Computed values

compound & symmetry & functional & E − E(R3m) [meV per atom] \\
\hline
2H-SiC & P63mc & DFT (PBEsol) & 3.14 \\